Calculations on zinc-blende BeS (#216) (biaxially strained by -1.5% in the (111) plane) with PBEsol (remark: without LO-TO splitting) yield a top zone-centre optical mode of 600 1/cm.